Computed values

crystal  case  theory  remark  core-level Ru 3d5/2 binding-energy shift (relative to the substrate's own line) [eV]
pristine RuAl(110)  surface Ru atom (bonded to 6 Al and 4 Ru, and to C of the adsorbate; 0.1 Å above the adsorbate-free surface's top heavy atom; Ru-Al 2.54 to 2.64 Å, Ru-Ru 2.92 to 3.11 Å, Ru-adsorbate C 2.29 Å) beside reacted W(CO)6 (split into C4O4W (on Al and Ru) and 2 × CO (on Ru)), areal coverage of 1.00 per square nanometer  PBEsol ΔSCF on r2SCAN+rVV10 geometries  its lab check passed, but had no case like this; other products may be lower  -0.07